Q: What does PBEsol+D3(BJ) give for trigonal potassium sodium copper telluride KNaCu2Te2 [P-3m1, #164] (remark: doubtful: it includes the strain energy of another functional's geometry)?
A: The formation energy is -0.46 eV per atom.

Q: What does r²SCAN give for tetragonal intermetallic ScTiCo2 [P4/mmm, #123] (remark: doubtful)?
A: The formation energy is -0.41 eV per atom.

Q: What does SevenNet-0 (machine-learned potential) give for Ba3Sr3La2In8 [I4/mmm]?
A: The formation energy is -0.46 eV per atom.

Q: What does SevenNet-0 (machine-learned potential) give for TiCo3Ni5 [Imm2]?
A: The formation energy is -0.15 eV per atom.

Task: estimate the r²SCAN+D3(BJ) result for foordite (Nb2SnO6).
Answer: formation energy -2.60 eV per atom

Task: estimate the PBEsol result for tetragonal Ti4Co4Cu4Ga2AlIn [I-42m, #121].
Answer: formation energy -0.34 eV per atom

Task: estimate the r²SCAN result for LaHfRh2 [P4/mmm].
Answer: formation energy -0.79 eV per atom

Q: What does optB88-vdW give for hexagonal intermetallic Ba2Al [P-62m, #189]?
A: The formation energy is -0.23 eV per atom.

Task: estimate the rSCAN result for tetragonal scandium aluminum silicide Sc2AlSi2 [P4/mbm, #127] (remark: doubtful: it includes the strain energy of another functional's geometry).
Answer: formation energy -0.78 eV per atom

Q: What does r²SCAN+SOC give for trigonal intermetallic Mg2Y3In [P-3m1, #164]?
A: The formation energy is -0.34 eV per atom.

Q: What does r²SCAN give for CuAg3Nb4O12 [P1]?
A: The formation energy is -2.12 eV per atom.

As measured, V2B3 (Cmcm) has a formation enthalpy of -345.18 kJ/mol (298 K).
Task: estimate the TM result for orthorhombic vanadium boride V2B3 [Cmcm, #63] (remark: doubtful: it includes the strain energy of another functional's geometry).
Answer: formation energy -0.89 eV per atom

Task: estimate the r²SCAN result for orthorhombic lanthanum gallium silicide La2GaSi3 [Fmmm, #69].
Answer: formation energy -0.73 eV per atom

Q: What does r²SCAN give for chalcopyrite ZnSnSb2?
A: The formation energy is -0.11 eV per atom.

Task: estimate the HSE06 result for monoclinic Li2CdSiTe2Se2 [C2, #5].
Answer: formation energy -0.79 eV per atom

Q: What does PBEsol give for Y4Zr3O12 [P-1]?
A: The formation energy is -3.67 eV per atom.

Q: What does PET-OMat-S (machine-learned potential) give for tetragonal intermetallic Zr2AuAl2 [P4/mbm, #127]?
A: The formation energy is -0.59 eV per atom.

Task: estimate the PBEsol result for tetragonal intermetallic TiV5Mn4 [P4/mmm, #123].
Answer: formation energy -0.25 eV per atom

Task: estimate the LDA result for rhombohedral scandium silver carbide Sc2Ag2C [R-3m, #166] (remark: doubtful: it includes the strain energy of another functional's geometry).
Answer: formation energy -0.32 eV per atom

Task: estimate the PBEsol result for LiCrCoIO6 [R3].
Answer: formation energy -1.24 eV per atom

Q: What does PBEsol give for monoclinic intermetallic Y2CoInGa [Cm, #8]?
A: The formation energy is -0.47 eV per atom.

Task: estimate the optB88-vdW result for tetragonal copper hafnium phosphide CuHfP2 [P4/nmm, #129] (remark: doubtful: it includes the strain energy of another functional's geometry).
Answer: formation energy -0.68 eV per atom

Task: estimate the r²SCAN result for HfZrCN [I-4m2].
Answer: formation energy -1.57 eV per atom

Q: What does r²SCAN+D3(BJ)-ATM give for triclinic tantalum sulfide Ta3S5 [P1, #1]?
A: The formation energy is -1.34 eV per atom.

Q: What does r²SCAN+D3(BJ) give for a 2D sheet of monoclinic WMoSSe3 [P21/m, #11] (1L nanosheet)?
A: The formation energy is -0.68 eV per atom.

Q: What does LDA give for orthorhombic Sr8Sn6SiGe [Fmm2, #42] (remark: doubtful: it includes the strain energy of another functional's geometry)?
A: The formation energy is -0.75 eV per atom.

Q: What does r²SCAN+SOC give for orthorhombic intermetallic TiNb3Mo4 [Pmmm, #47]?
A: The formation energy is -0.10 eV per atom.

Q: What does r²SCAN give for monoclinic intermetallic Au4Ag2Li3 [C2/m, #12]?
A: The formation energy is -0.35 eV per atom.

Task: estimate the PBEsol result for tetragonal intermetallic VCr2Co4Rh [I4/mmm, #139].
Answer: formation energy -0.04 eV per atom

Task: estimate the WC result for Co4BC [Fdd2] (remark: doubtful: it includes the strain energy of another functional's geometry).
Answer: formation energy 0.02 eV per atom

Task: estimate the WC result for monoclinic Ag4TeSe3S2 [Cm, #8] (remark: doubtful: it includes the strain energy of another functional's geometry).
Answer: formation energy -0.04 eV per atom

Q: What does BEEF-vdW give for MnFe2Ni2 [R-3m] (remark: doubtful: it includes the strain energy of another functional's geometry)?
A: The formation energy is 0.07 eV per atom.